DFT results

## Ra4Ta4O11 (103) surface (P4/mmm, No. 123)
r²SCAN results
surface formation energy: 1.11 J m-2

## Ba2CaWO6 (barium calcium tungstate) (I4/m, No. 87), (001) slab
r²SCAN results
surface formation energy: 1.08 J m-2

## NiAuSn (P63/mmc), (11-23) surface, no spin
r²SCAN results
remark: perhaps lowered by a distortion
surface formation energy: 0.00 J m-2

## Cs2ZrBi2 (130) surface (Ibam, No. 72)
r²SCAN results
surface formation energy: 0.15 J m-2

## Ba3CaO4 (031) surface (Amm2, No. 38)
r²SCAN results
surface formation energy: 0.54 J m-2

## CuMg3O4 (001) surface (I4/mmm, No. 139)
r²SCAN results
surface formation energy: 0.97 J m-2

## TiP2S6 (Fdd2), (010) surface
r2SCAN+rVV10 results
surface formation energy: 0.37 J m-2

## Hf6InN (10-11) surface (R-3, No. 148)
r²SCAN results
surface formation energy: 1.95 J m-2

## CsMgH3 (R-3m), (10-14) surface
r²SCAN results
surface formation energy: 0.31 J m-2

## Fe2NiB (101) surface (Pnma, No. 62)
r²SCAN results
surface formation energy: 2.43 J m-2

## CaSc4O6 (013) surface (Cmcm, No. 63)
r²SCAN results
surface formation energy: 1.16 J m-2

## Zr4Zn2O (Pbam), (111) surface
r²SCAN results
surface formation energy: 1.10 J m-2